Calculated properties

Crystal  System  Functional  Remark  Harmonic vibrational wavenumber ν̃ [cm-1]
bare Si(001)-2×1  band of the wag of SiH2 bonded to C and Ge (mixed with the rock of CH3 bonded to Si; Si-C stretch of CH3 bonded to Si; one mode per cell) at the reacting site after the step SiH3CH3(g) → SiH2CH3* + H* (at neighbouring atoms of two dimers in one row (bare Ge and bare Ge)), A$_{cell}$ = 2.4 nm²  GGA-PBEsol  the product may have lower forms  635
hydroxylated α-Al2O3(0001), with 15.3 bridging OH per nm²  band of the rock of CH3 bonded to Al (mixed with the antisymmetric Al-O stretch of O bonded to three Al; bend of OH bonded to two Al; the highest in wavenumber of 3 such; one mode per cell) at the reacting site after the step O-SiMe3* + Al2Me6 → O-Al2Me5* + SiMe4 (earlier: SiMe3(NMe2) binds at O-H and loses NMe2 as HNMe2), 1.4 nm² cell  rev-vdW-DF2  such values missed their lab check in r2SCAN+rVV10; the product may have lower forms  788